Simulation summary

* La(001) in contact with SrF₂(111): r2SCAN+rVV10 (remark: this method failed a lab check: a work of adhesion's change between two substrates) work of separation 0.710 J/m2, adhesion work (no more than twice the surface energy of the metal) 0.713 J/m2, θc 98.7 °
* NbW9 in R-3m, (11-23) surface: DFT (r2SCAN) vacuum work function 4.32 eV